Within DD-PBE0, interstitial H in amorphous Ga-Zn oxide (Ga:Zn = 1:1) (mean over sites) (remark: a learned potential made the glass; not checked against measurements) is found to have a transition level below conduction band (+1/-1, counting only the hydride at -1) of 0.17 eV.

a single Rh adatom on uncoated TiN(100) (unreacted with the surface) was studied in r2SCAN+rVV10 (remark: this method missed its lab check), where its binding energy against the free atom (positive if bound) equals 3.77 eV.

Copper replacing magnesium (Cu(Mg)) in magnesium oxide was studied in r2SCAN with HSE06 band edges (remark: this method missed its lab check), where its lowest stable charge equals -1 e.

polar orthorhombic (Pca21) ZrO2 with La on 12.5% of the cation sites and Ta on 12.5% of the cation sites (stress-free, one quasi-random Zr24La4Ta4O64 cell) was studied in r2SCAN+rVV10 (remark: the polar phase is strongly distorted), where its mean static permittivity (at fixed strain) equals 37.9, its static permittivity along the long axis a (at fixed strain) equals 23.0, its static permittivity along b (at fixed strain) equals 36.8 and its static permittivity along the polar axis c (at fixed strain) equals 54.1.

Within r2SCAN+rVV10, monoclinic (P21/c) Hf0.5Zr0.5O2 with V on 12.5% of the cation sites and N on 6.25% of the anion sites (stress-free, one quasi-random Hf14Zr14V4O60N4 cell) is found to have an effective coordination number of V of 4.0, a mean bond length of V of 1.810 Å, an effective coordination number of Hf of 6.6, a mean bond length of Hf of 2.122 Å, an effective coordination number of Zr of 6.4 and a mean bond length of Zr of 2.130 Å.

the gas-phase ion-pair formation e⁻ + SiH2(OH)2 → SiH(OH)2⁺ + H⁻ + e⁻ was studied in ωB97M-V//ωB97X-D3(BJ) (remark: not checked against measurements), where its thermochemical threshold energy at 0 K equals 10.00 eV.

LaIr4B4 (lanthanum iridium boride) in #86 (r2SCAN structure) was studied in HSE06 + Boltzmann transport with a constant mean free path (remark: the same calculation in r2SCAN missed its lab check; so anisotropic that a polycrystal's value can lie far from the mean), where its apparent carrier density from the size of the mean Hall coefficient at 295 K equals 0.805 ×10²² cm⁻³ and its Hall mobility at 295 K per nm of mean free path equals 2.39 cm²/(V s).

the decomposition CH2NC(CH3)NCH2* → CH2NC(CH3)NCH* + H* over Ni-terminated δ-Ni2Si(100), indexed with b < a < c was studied in r2SCAN+rVV10//rev-vdW-DF2 (remark: not checked against measurements), where its reaction energy (each species adsorbed separately) equals 0.49 eV.

A hafnium interstitial (Hf(i)) in baddeleyite (zirconia) (in the lowest form on its migration path) was studied in GGA-PBEsol (remark: a rival form or path lies close; not checked against measurements), where its relaxation volume (charge +4, Fermi level at the valence band top) equals 17.4 Å³ and its relaxation volume (charge +4, Fermi level at the conduction band bottom) equals 21.2 Å³.

Within optB88-vdW//rev-vdW-DF2, NH2* on Ru(10-15) (1.35 nm² cell) (remark: at best metastable in rev-vdW-DF2; a forced packing, past saturation) is found to have a mean formation energy per adsorbate (17.7 per nm², against NH3(g) and H2(g)) of 0.30 eV.

a 6-atom Pd cluster on hydroxylated α-Al2O3(0001), with 15.3 bridging OH per nm² (lowest form found, unreacted with the surface) was studied in HSE06+D3(BJ)//r2SCAN+rVV10 (remark: the same calculation in r2SCAN+rVV10 missed its lab check; the program warned about an electronic state), where its binding energy per atom against isolated adatoms (positive if bound) equals 0.89 eV.

The reaction RuO4 → RuO4* (in which the surface's Si-N bond parts) at a full inhibitor layer of benzenethiol (bound by PhSH + NH2* → C6H5S* + NH3; 3.4 per nm²), less one molecule per cell, on amorphous Si3N4 with 4.3 NH2 and 4.3 NH per nm² (1.16 nm² cell, gas at 10 Pa) was studied in transition-state theory on rev-vdW-DF2//r2SCAN+rVV10 (remark: not checked against measurements; a higher saddle may lie on the way; from a constrained structure, not a true saddle; its edge-sharing tetrahedra may be unusually reactive; one patch of a glass that a learned potential made; the slab has a lower form; with estimated vibrations), where its log10 of the rate constant of the reaction from the adsorbed state in s⁻¹ (250 °C) equals -13.3.

Within scalar-relativistic r2SCAN, a free pair of neutral beryllium and antimony atoms (lowest electronic state found, positive if the Sb end is positive) is found to have a dipole moment (0.4 Å apart) of -0.81 D, a dipole moment (0.45 Å apart) of -1.01 D, a dipole moment (0.5 Å apart) of -0.97 D, a dipole moment (0.6 Å apart) of 0.07 D, a dipole moment (0.7 Å apart) of 0.25 D and a dipole moment (0.8 Å apart) of 0.52 D.

Within ωB97M-V/SMD//B3LYP-D4, the Si–Si bond-breaking reaction between liquid water and an edge Si(OH)F-Si unit of the H-saturated Si10 cage representing a silicon (100) facet (3 further explicit waters, in pure water, direct path with no adduct) (remark: this method missed its lab check) is found to have a gas-phase electronic part of the Gibbs energy barrier at 25 °C of 76.2 kJ/mol, a continuum solvation part of the Gibbs energy barrier at 25 °C of -50.1 kJ/mol, a zero-point part of the Gibbs energy barrier at 25 °C of 1.0 kJ/mol, a thermal enthalpy part of the Gibbs energy barrier at 25 °C of -1.5 kJ/mol and an entropic (-TΔS) part of the Gibbs energy barrier at 25 °C of 48.0 kJ/mol.

the dissociation of adsorbed Al(CH3CH(CH2)CH3)Cl2 into adsorbed Al(CH3CH(CH2)CH3)Cl and Cl on Al/Sc-terminated Al3Sc(111) was studied in rev-vdW-DF2 (remark: this method missed its lab check), where its activation barrier from the adsorbed reactant equals 0.06 eV and its energy of the transition state relative to the gas-phase reactant equals -1.86 eV.

P on O's site in wurtzite BeO in P63mc was studied in G0W0@r2SCAN + r2SCAN relaxation energies (remark: a charge may not be stable; the host's gap may be too narrow; not converged with the cell's size; not checked against measurements), where its transition level above valence band (+2/+1) equals 3.72 eV and its transition level above valence band (+1/0) equals 4.01 eV.